Computed values

DFT-HSE06 predicts that Rb2SrCeO4 (P2/m, monoclinic) has a computed band gap of 4.06 eV.

DFT-HSE06 predicts that BaCaMnF7 (P21/c, monoclinic) has a computed Eg (direct) of 3.91 eV.

r2SCAN+rVV10 gives W3MoSe2S6 (P-6m2) an energy separation between the two highest valence bands of 0.05 eV.

DFT-r2SCAN gives CaMnGe2 (P21/m, monoclinic) a ΔHf of -0.43 eV/atom.

r2SCAN+rVV10 predicts that Rb2SmPuTe4 (P2/m, monoclinic) has a ΔHf of -1.56 eV/atom.

DFT-r2SCAN predicts that LaScMg2Ag4 (R-3m, rhombohedral) has a modulus of rigidity (G) of 19.5 GPa, an elastic modulus of 53.0 GPa, a Poisson coefficient of 0.36, a density of 6.41 g/cm^3, a K of 62.7 GPa and a Ranganathan–Ostoja-Starzewski anisotropy index of 0.47.

DFT-r2SCAN gives Ir2Al8Si (C2/m) an elastic constant C44 of 83.2 GPa, an elastic constant C55 of 87.7 GPa, an elastic constant C66 of 86.0 GPa, an elastic constant C15 of 2.0 GPa, an elastic constant C25 of -11.9 GPa and an elastic constant C35 of 0.0 GPa.

DFT-r2SCAN gives Cs3PbHg2F9 (P-3m1, trigonal) an energy above hull (E_hull) of 0.0 meV per atom, a cohesion energy of 3.29 eV/atom, a density of 6.43 g/cm^3 and a formation energy with SOC of -2.341 eV/atom.

DFT-r2SCAN predicts that Mg6Si2N (Fm-3m) has a n(Si 3p) per atom summed over filled states of 4.2, a DOS-weighted average of E − EF over occupied Si 3p states of -2.11 eV, a n(N 2p) per atom summed over filled states of 5.1 and a DOS-weighted average of E − EF over occupied N 2p states of -3.72 eV.

r2SCAN+rVV10 shifted to the HSE06 gap gives C9H11ClFNPd (P-1) a refractive index n (λ → ∞) of 1.81, an ε∞ of 3.26, a n(589 nm) of 1.85, a long-wavelength Δn of 0.325, a birefringence Δn at 589 nm of 0.363 and an Abbe value of 26.

DFT-r2SCAN predicts that Ca2HfPt7As3 (I-4m2) (remark: metallic, and in good metals electrons carry most of the heat) has a bulk-to-shear modulus ratio of 3.17, a vl of 4.01 km/s, a transverse sound velocity of 1.89 km/s, an average acoustic velocity of 2.12 km/s, a T_Debye of 239 K and a glass limit of κ_lat of 0.62 W/(m·K).

DFT-HSE06 gives Ag2TiTe3O12 (C2/m) a computed band gap of 2.50 eV.

r2SCAN+rVV10 gives C9H24Ga2N2 (P2/c) a main component Vzz of the EFG tensor at N of -7.61 ×10²¹ V/m², a η of the EFG at N of 0.08, a N quadrupolar coupling magnitude of 3.76 MHz, a highest ν_NQR(N) of 2.90 MHz, a main component Vzz of the EFG tensor at Ga of 21.5 ×10²¹ V/m² and a η of the EFG at Ga of 0.19.

r2SCAN+rVV10 predicts that Tl3Ce3HfS8 (R-3m) has an n-type DOS effective mass of 0.94 mₑ, an effective density of states in the conduction band at room temperature of 2.3e+19 per cm³, a ΔE to next CB (same spin) of 0.27 eV, an effective hole mass for density of states calculations of 24 mₑ, an effective density of states at the valence band edge at room temperature of 3e+21 per cm³ and a ΔE to next VB (same spin) of 0.02 eV.

DFT-r2SCAN predicts that Sr2YZn4Si4 (Immm, orthorhombic) has an imaginary part of the interband dielectric function at 3 eV of 18 and an imaginary part of the interband dielectric function at 5 eV of 8.3.

DFT-r2SCAN predicts that TlTiWO5F (Ima2) has a hydrostatic pressure coefficient of the energy gap of -10.7 meV/GPa, a computed slope of Eg versus the natural logarithm of volume of 0.91 eV, a computed volume deformation potential of the minimum direct band gap of 0.04 eV and a K of 85.2 GPa.

DFT-r2SCAN predicts that Nb2V4Co3N3 (C2/c, monoclinic) has a main component Vzz of the EFG tensor at Nb of 2.47 ×10²¹ V/m², a η of the EFG at Nb of 0.37, a Nb quadrupolar coupling magnitude of 19.1 MHz and a highest ν_NQR(Nb) of 3.16 MHz.

r2SCAN+rVV10 predicts that C10H8MnN14 (P-1, triclinic) has an elastic constant C24 of -0.5 GPa, an elastic constant C25 of -2.5 GPa, an elastic constant C26 of 2.9 GPa, an elastic constant C34 of -2.0 GPa, an elastic constant C35 of -1.6 GPa and an elastic constant C36 of 0.4 GPa.

DFT-r2SCAN gives LaPt2B (P6222, hexagonal) (remark: metallic, and in good metals electrons carry most of the heat) an electronic part of the thermal conductivity at room temperature derived from the electrical resistivity via the W–F law of 15 W/(m·K), a bulk-to-shear modulus ratio of 3.89, a vl of 3.81 km/s, a transverse sound velocity of 1.67 km/s, an average acoustic velocity of 1.88 km/s, a T_Debye of 215 K and a glass limit of κ_lat of 0.58 W/(m·K).

r2SCAN+rVV10 gives Y2SbSe (Pmmn) an imaginary part of the interband dielectric function at 0.5 eV of 13, an imaginary part of the interband dielectric function at 0.75 eV of 3.5, an imaginary part of the interband dielectric function at 1 eV of 1.8, an imaginary part of the interband dielectric function at 1.25 eV of 1.8, an imaginary part of the interband dielectric function at 1.5 eV of 2.1 and an imaginary part of the interband dielectric function at 2 eV of 4.0.

DFT-r2SCAN gives MnCoIrSn (F-43m, cubic) an imaginary part of the interband dielectric function at 3 eV of 15 and an imaginary part of the interband dielectric function at 5 eV of 10.

DFT-r2SCAN gives Ca11Pd4Ag9 (Cmmm, orthorhombic) a plasma energy of 3.93 eV, an rms band velocity at the Fermi level of 6.06 ×10⁵ m/s, a ρ0λ product of 21.7 ×10⁻¹⁶ Ω m², a plasma frequency along the direction where it is lowest of 3.56 eV, a Drude plasma energy (maximum over directions) of 4.51 eV and an electrical resistivity times electron mean free path (ρ·λ) for transport along the best axis of 17.6 ×10⁻¹⁶ Ω m².

DFT-r2SCAN predicts that zirconium tin carbide MAX phase (remark: metallic, and in good metals electrons carry most of the heat) has an electronic part of the thermal conductivity at room temperature derived from the electrical resistivity via the W–F law of 43 W/(m·K), a bulk-to-shear modulus ratio of 1.58, a vl of 5.92 km/s, a transverse sound velocity of 3.47 km/s, an average acoustic velocity of 3.85 km/s, a T_Debye of 437 K and a glass limit of κ_lat of 1.0 W/(m·K).

DFT-r2SCAN gives Ti2CrIr2PdAl2 (P-4m2) a n(Pd 4d) per atom summed over filled states of 9.3, a DOS-weighted average of E − EF over occupied Pd 4d states of -4.14 eV, a n(Al 3p) per atom summed over filled states of 2.4 and a DOS-weighted average of E − EF over occupied Al 3p states of -3.98 eV.